Compound  Symmetry  Case  Method  Result
PdPt5  C2/m, #12  keeping the CoPt5 lattice  r2SCAN  density of states within about 0.2 eV of the Fermi level 1.611 states/eV per atom
Mn2SnGe  I4mm, #107  (001)-plane biaxial strain: +3%, cell clamped out of plane  rev-vdW-DF2  theoretical band gap 0.00 eV